Computed values

* tetragonal Rb<sub>2</sub>CrCl<sub>4</sub> (100) surface in I4/mmm, no. 139, film thickness 9.9 Å: PBEsol WF 3.16 eV
* orthorhombic Ag<sub>5</sub>Sn (100) surface in Cmmm, no. 65, film thickness 6.3 Å: WC WF 4.20 eV